Simulation summary

| Formula | Space group | Functional | Result |
|---|---|---|---|
| Sr$_3$BeN$_2$O | P4/mmm, No. 123 | MACE-MPA-0 (machine-learned potential) | bulk modulus B 78 GPa |
| CaZnAsH | R$\bar{3}$m, No. 166 | HSE06 | calculated band-gap energy 1.5 eV |